Computed values

With MS-B86bl, we obtain for BeMg3Te4 (space group I-42m) a hole mass (harmonic mean over directions) of 0.427 m_e.
Calculations on Zn4Pb2Se4TeS (space group Cm) with HSE06 hybrid DFT (remark: doubtful) yield a hole mass (harmonic mean over directions) of 1.916 m_e.
Calculations on aluminum monoxycarbide (space group P-4m2) with DFT (PBEsol) yield a hole mass (harmonic mean over directions) of 0.691 m_e, a shear modulus (Hill average) of 92.03 GPa, a Young's modulus (Hill average) of 230.7 GPa, an elastic constant C11 of 325.6 GPa and an elastic constant C12 of 78.81 GPa.
Calculations on Ba3NF3 (space group P21/m) with MS1 yield a hole mass (harmonic mean over directions) of 2.978 m_e.
With r2SCAN+D3(BJ), we obtain for RbSrH2F (space group P4/mmm) a hole mass (harmonic mean over directions) of 0.858 m_e.
Calculations on NaHClBr (space group Cm) with AM05 yield a hole mass (harmonic mean over directions) of 2.184 m_e.
Calculations on ordered Sc0.625In0.375N (space group R-3m) with DFT (PBEsol) yield a hole mass (harmonic mean over directions) of 0.404 m_e, a shear modulus (Hill average) of 121.0 GPa, a Young's modulus (Hill average) of 302.2 GPa, an elastic constant C11 of 397.8 GPa and an elastic constant C12 of 113.0 GPa.
Calculations on Cd3Zn2STe4 (space group Cm) with r2SCAN meta-GGA yield a hole mass (harmonic mean over directions) of 0.243 m_e.
With r2SCAN+D3(BJ), we obtain for Ga6Se5S (space group Cm) a hole mass (harmonic mean over directions) of 0.332 m_e, a highest zone-centre vibration of the computed cell of 323.2 cm⁻¹ and an energy of mixing from GaS and GaSe in the R-3m structure of 2.515 meV/atom.
Calculations on SrCa2Sb2 (space group P-3m1) with EV93 yield a hole mass (harmonic mean over directions) of 0.529 m_e.
With DFT (PBEsol), we obtain for SrZn2P2 (space group P-3m1) a hole mass (harmonic mean over directions) of 0.208 m_e.
With DFT (PBEsol), we obtain for Ba3SrPb2S8 (space group C2) a hole mass (harmonic mean over directions) of 0.656 m_e, a shear modulus (Hill average) of 15.28 GPa, a Young's modulus (Hill average) of 39.48 GPa, a Poisson's ratio (Hill average) of 0.292 and a longitudinal speed of sound in a polycrystal of 3.288 km/s.
Calculations on CsYBiH (space group P3m1) with DFT-LDA (remark: doubtful) yield a hole mass (harmonic mean over directions) of 1.096 m_e.
Calculations on CdHg2ZnS4 (space group I-42m) with optB88-vdW yield a hole mass (harmonic mean over directions) of 0.140 m_e.
With AK13, we obtain for K3Ag2AuF6 (space group C2/m) (remark: doubtful) a hole mass (harmonic mean over directions) of 8.283 m_e.
With mBEEF, we obtain for LaAlS2 (space group Pmn21) (remark: doubtful) a hole mass (harmonic mean over directions) of 0.949 m_e.
Calculations on BaMgSe2 (space group P63/mmc) with r2SCAN meta-GGA yield a hole mass (harmonic mean over directions) of 0.395 m_e.
With r2SCAN+D3(BJ), we obtain for InAlGa2TeSe3 (space group Cm) a hole mass (harmonic mean over directions) of 0.337 m_e, a highest zone-centre vibration of the computed cell of 377.8 cm⁻¹ and an energy of mixing from InGa3TeSe3 and InAl3TeSe3 in the Cm structure of -4.642 meV/atom.
Calculations on K2MgZrS4 (space group P2/m) with DFT (PBEsol) yield a hole mass (harmonic mean over directions) of 0.587 m_e, a shear modulus (Hill average) of 29.96 GPa, a Young's modulus (Hill average) of 74.88 GPa, a Poisson's ratio (Hill average) of 0.250 and a longitudinal speed of sound in a polycrystal of 5.496 km/s.
Calculations on ScGe2SbSeS4 (space group Cm) with r2SCAN+rVV10 yield a hole mass (harmonic mean over directions) of 0.259 m_e.
With r2SCAN meta-GGA, we obtain for CdZn3W4O16 (space group P2) (remark: doubtful) a hole mass (harmonic mean over directions) of 1.144 m_e.
With DFT (PBEsol), we obtain for Cu2CdSiS4 (space group Pc) a hole mass (harmonic mean over directions) of 0.550 m_e, a shear modulus (Hill average) of 30.26 GPa, a Young's modulus (Hill average) of 80.96 GPa, a Poisson's ratio (Hill average) of 0.338 and a longitudinal speed of sound in a polycrystal of 5.300 km/s.
Calculations on SrCa2N2 (space group P-3m1) with DFT (PBEsol) yield a hole mass (harmonic mean over directions) of 1.430 m_e, a shear modulus (Hill average) of 30.38 GPa, a Young's modulus (Hill average) of 79.51 GPa, an elastic constant C11 of 127.1 GPa and an elastic constant C12 of 53.82 GPa.
Calculations on Mg2ZnBN3 (space group P63/mmc) with r2SCAN meta-GGA yield a hole mass (harmonic mean over directions) of 0.474 m_e.